[r2SCAN] ErCd3 (No. 63), isolated Cu impurity (remark: it replaces Cd): ΔH_soln (at solute saturation) = 0.59 eV, ΔV = -9.3 Å³ per solute atom
[r2SCAN] Ti4C3N (No. 166): Ti–C nearest-neighbor distance = 2.12 Å, Ti–N nearest-neighbor distance = 2.17 Å
[r2SCAN] SiP2O7 (P63/m), (0001) surface, ending in half a plane of Si over 3 O, from the bulk band edges: electron affinity χ = 3.13 eV
[r²SCAN with HSE06 band edges] Sr6TiO8 (No. 225), oxygen monovacancy, site 24e at 0.2 0 0 (remark: further charges may be stable): (+2/+1) thermodynamic transition level above the valence band edge = 2.83 eV, (+2/+1) thermodynamic transition level below the conduction band edge = 1.92 eV, (+1/0) thermodynamic transition level above the valence band edge = 4.01 eV, donor ionization energy (+1/0) = 0.73 eV